Calculated properties

At the r²SCAN shifted to the HSE06 gap level, tetragonal K3RuO4F (space group I4/mcm, tetragonal) shows a refractive index at long wavelengths of 1.79, an electronic permittivity of 3.19, a refractive index at 589 nm of 1.85, a birefringence at long wavelengths of 0.057, a birefringence at 589 nm of 0.075 and an onset of direct absorption at 1 per μm of 2.78 eV.

According to r2SCAN meta-GGA, monoclinic Y-Co-Ga compound Y4Co4Ga (space group C2/m, monoclinic) has a resistivity times mean free path along worst axis of 30.1 ×10⁻¹⁶ Ω m² and a spin polarisation of current of 26 %.